Calculations on the (10-10) face of trigonal AgPd2AuSn2 (P-3m1) (16.1-Å-thick slab) with PBEsol (remark: doubtful: the cells may differ in a second way, such as a distortion that only some of them made, so their differences needn't come from the stated change) yield a work function of 4.61 eV.